Computed values

1. V3WFe2 [P4/mmm]: DFT (r2SCAN) (remark: doubtful) computed band gap 0.00 eV
2. FrKAgAuTe2 [P3m1]: BEEF-vdW volume 37.3 Å³/atom
3. CdIn2SnAs3P [Cm], ordered Cm structure with 50% unlike-atom pairs: DFT (PBEsol) volume 27.4 Å³/atom
4. BaTiPb2O6 [F-43m]: revPBE0 computed band gap 3.99 eV
5. Y2NbVO8 [I-4m2], +1% biaxial strain in the (110) plane: PET-OMAD-S (machine-learned potential) energy relative to the unstrained cell 1.474 meV/atom, mean in-plane stress, positive in tension 1.709 GPa
6. rock-salt ZnO, [001] axis strained uniaxially by +0.75%: DFT (PBEsol) energy relative to the unstrained cell 0.141 meV/atom, uniaxial stress, positive in tension 1.036 GPa
7. FePd2Mn5 [I4/mmm], P = 1.5 GPa: DFT (PBEsol) (remark: doubtful) volume 11.7 Å³/atom
8. Fe2CoGe [P4/mmm]: rVV10 elastic constant C12 201.1 GPa, elastic constant C13 135.3 GPa, elastic constant C33 269.6 GPa, elastic constant C44 68.29 GPa, largest spin moment on one atom 2.293 μB, magnetocrystalline anisotropy (positive for an easy axis) 0.020 meV/atom
9. LuVO3 perovskite: hybrid DFT (HSE06) computed band gap 2.44 eV
10. YbNiAs [P-62m], P = 6 GPa: r²SCAN-L density of states within about 0.2 eV of the Fermi level 0.550 states/eV per atom
11. Fe [Fm-3m], [111] axis strained uniaxially by +1%: PBEsol+SOC computed band gap 0.00 eV [observed: unstrained Fe (Im-3m): band gap = 0 eV (a metal, no gap)]
12. Zr2Rh2GaAl [P-6m2]: MACE-MPA-0 (machine-learned potential) volume 17.1 Å³/atom
13. SmCuGe [P4/nmm]: DFT (PBEsol) (remark: not the ground state) density 8.080 g/cm³, mean distance to the nearest neighbour 2.670 Å, lattice constant a 4.197 Å, lattice constant c 6.685 Å, mean distance from the Cu site to its 4 nearest neighbours 2.495 Å
14. InGa4P2As3 [Imm2]: PET-OMAD-S (machine-learned potential) volume 22.7 Å³/atom
15. CsCl-type MnPd: PBEsol+DMFT (remark: not the ground state) largest lasting moment of a d shell in the paramagnet 3.930 μB, largest instantaneous moment of a d shell 4.012 μB
16. Y4CoRhPd [P2/m]: DFT (PBEsol) volume 21.6 Å³/atom
17. Fe9O10 [P-1]: DFT (PBEsol) (remark: not the ground state) volume 9.8 Å³/atom
18. Ti3Ag [Pm-3m]: DFT (r2SCAN) density 6.136 g/cm³, mean distance to the nearest neighbour 2.887 Å, lattice constant a 4.083 Å, mean distance from the Ag site to its 12 nearest neighbours 2.887 Å
19. ordered Si0.25Ge0.75 [P-4m2]: HSEsol computed band gap 0.89 eV
20. Mg2ScAs2 [P-3m1], -2% (10-10) biaxial strain: vdW-DF-cx density of states within about 0.2 eV of the Fermi level 0.444 states/eV per atom
21. FeMo [P4/nmm]: hybrid DFT (HSE06) (remark: not the ground state) computed band gap 0.00 eV
22. K2Li2SrP2 [R-3m], -2% biaxial strain in the (0001) plane: hybrid DFT (HSE06) computed band gap 0.00 eV
23. PbI2, sheet, +0.5% biaxial strain in its plane: DFT (r2SCAN) hole mass (harmonic mean over directions) 1.317 m_e, energy relative to the unstrained cell 0.163 meV/atom, mean in-plane stress, positive in tension 0.098 N/m
24. LiAuF2 [R-3m]: DFT (r2SCAN) formation energy -2.03 eV/atom